[r2SCAN+rVV10 with HSE06 band edges] cubic ZrO2(111) covered by RbN3(100): VBO (film relative to the substrate) = 0.715 eV, CBO (film relative to the substrate) = 1.28 eV
[r2SCAN+rVV10 with HSE06 band edges] TiO2(110) (P42/mnm) covered by AlWO4(20-1): VBO (film relative to the substrate) = 0.780 eV, CBO (film relative to the substrate) = -0.265 eV
[r2SCAN+rVV10 with HSE06 band edges] P63/mmc InSe(0001) on P63mc InN(0001)A: VBO (film relative to the substrate) = 0.772 eV, CBO (film relative to the substrate) = 1.21 eV
[r2SCAN+rVV10 with HSE06 band edges] PtP2(100) covered by SiGe(110): VBO (film relative to the substrate) = 0.597 eV, CBO (film relative to the substrate) = -0.152 eV
[r2SCAN+rVV10 with HSE06 band edges] HfS2(0001) covered by InGaP2(100) [zincblende (110)]: VBO (film relative to the substrate) = 1.10 eV, CBO (film relative to the substrate) = 1.03 eV
[r2SCAN+rVV10 with HSE06 band edges] Fd-3m Si(110) on R-3m KLaO2(0001), fit 4: VBO (film relative to the substrate) = 0.336 eV, CBO (film relative to the substrate) = -3.68 eV
[r2SCAN+rVV10 with HSE06 band edges] TaON(100) covered by CaMoO4(001): VBO (film relative to the substrate) = -2.07 eV, CBO (film relative to the substrate) = -0.324 eV
[r2SCAN+rVV10 with HSE06 band edges] hexagonal MoTe2(0001) covered by RuAl2(001): VBO (film relative to the substrate) = 1.01 eV, CBO (film relative to the substrate) = 0.396 eV
[r2SCAN+rVV10 with HSE06 band edges] P2/c ZnWO4(010) on I41/a SrWO4(101): VBO (film relative to the substrate) = -0.287 eV, CBO (film relative to the substrate) = -1.89 eV
[r2SCAN+rVV10 with HSE06 band edges] Pnma BaCeO3(010) on Fm-3m PbTe(100): VBO (film relative to the substrate) = -2.19 eV, CBO (film relative to the substrate) = 1.33 eV
[r2SCAN+rVV10 with HSE06 band edges] SnO(001) covered by SrTiO3(100): VBO (film relative to the substrate) = -1.83 eV, CBO (film relative to the substrate) = 1.27 eV
[r2SCAN+rVV10 with HSE06 band edges] Ge(110) covered by RbO(001): VBO (film relative to the substrate) = -0.993 eV, CBO (film relative to the substrate) = 1.83 eV